Computed values

r²SCAN+rVV10 gives LiIrSn4 intermetallic [I4/mcm, no. 140] a ρ_calc of 9.09 g/cm³, an E_hull (compound itself excluded from the hull) of -35 meV per atom, an atomization energy per atom of 4.16 eV per atom and a D(EF) of 0.20 per eV per atom.

r²SCAN gives CoIr7 intermetallic [Fm-3m, no. 225] a ρ_calc of 20.90 g/cm³, an E_hull (compound itself excluded from the hull) of 1 meV per atom, an atomization energy per atom of 6.82 eV per atom and a D(EF) of 0.76 per eV per atom.

r²SCAN+rVV10 predicts that CaScBi intermetallic [P4/nmm, no. 129] has a ρ_calc of 5.74 g/cm³, an E_hull (compound itself excluded from the hull) of 38 meV per atom, an atomization energy per atom of 3.79 eV per atom and a D(EF) of 0.69 per eV per atom.

r²SCAN predicts that silver magnesium tin telluride (Ag2MgSnTe4) [I-4, no. 82] has a ρ_calc of 5.36 g/cm³, an E_hull (compound itself excluded from the hull) of -1 meV per atom and an atomization energy per atom of 2.86 eV per atom.

r²SCAN gives silver zinc gallium sulfide (AgZn2GaS4) [I-42m, no. 121] a ρ_calc of 4.42 g/cm³, an E_hull (compound itself excluded from the hull) of 10 meV per atom and an atomization energy per atom of 3.36 eV per atom.

r²SCAN gives Ti4PdCu intermetallic [Cmmm, no. 65] a ρ_calc of 6.39 g/cm³, an E_hull (compound itself excluded from the hull) of 10 meV per atom, an atomization energy per atom of 4.73 eV per atom and a D(EF) of 0.60 per eV per atom.

r²SCAN predicts that body-centered cubic Ta has a ρ_calc of 16.65 g/cm³, an atomization energy per atom of 7.96 eV per atom and a D(EF) of 1.226 per eV per atom. As measured, it has a density of 16.65 g/cm³ (bcc) and a cohesive energy of 8.1 eV per atom (0 K).

r²SCAN gives indium aluminum arsenide (InAl3As4) [P-43m, no. 215] a ρ_calc of 4.27 g/cm³, an E_hull (compound itself excluded from the hull) of 11 meV per atom and an atomization energy per atom of 3.63 eV per atom.

r²SCAN+rVV10 predicts that cesium cobalt bromide (Cs3CoBr5) [I4/mcm, no. 140] has a ρ_calc of 4.21 g/cm³, an E_hull (compound itself excluded from the hull) of -1 meV per atom and an atomization energy per atom of 3.26 eV per atom.

GGA-PBEsol gives barium calcium palladium oxide (Ba9Ca17PdO27) [P3m1, no. 156] a ρ_calc of 4.85 g/cm³ and an E_hull (compound itself excluded from the hull) of 118 meV per atom.

r²SCAN gives barium gold aluminum germanide (BaAuAl2Ge) [I4mm, no. 107] a ρ_calc of 6.81 g/cm³, an E_hull (compound itself excluded from the hull) of -13 meV per atom, an atomization energy per atom of 3.91 eV per atom and a D(EF) of 0.28 per eV per atom.

r²SCAN gives strontium bismuth oxide (Sr7Bi3O2) [I4/mmm, no. 139] a ρ_calc of 5.82 g/cm³, an E_hull (compound itself excluded from the hull) of 59 meV per atom, an atomization energy per atom of 3.78 eV per atom and a D(EF) of 0.34 per eV per atom.

r²SCAN predicts that MgAl2Se2S2 [R-3m, no. 166] has a ρ_calc of 3.16 g/cm³, an E_hull (compound itself excluded from the hull) of 84 meV per atom and an atomization energy per atom of 4.04 eV per atom.

r²SCAN+U predicts that magnesium molybdenum oxide (MgMo2O5) [Cmcm, no. 63] has a ρ_calc of 4.89 g/cm³ and an E_hull (compound itself excluded from the hull) of 95 meV per atom.

r²SCAN+U gives zinc manganese oxide (ZnMn2O4) [I4_1/amd, no. 141] a ρ_calc of 5.24 g/cm³ and an E_hull (compound itself excluded from the hull) of -14 meV per atom. When it is measured, the density is 5.18 g/cm³ (hetaerolite, tetragonal, specific gravity of mineral).

r²SCAN+rVV10 gives La4N3 [R-3m] a ρ_calc of 6.51 g/cm³, an E_hull (compound itself excluded from the hull) of -5 meV per atom, an atomization energy per atom of 5.85 eV per atom and a D(EF) of 0.45 per eV per atom.